Computed values

## Ga24TiSi7C8N24 in Cm, element: N
r2SCAN, initial state alone results
average nitrogen 1s XPS binding energy (initial-state estimate): 394.87 eV
largest initial-state N 1s core-level shift between any two sites: 0.30 eV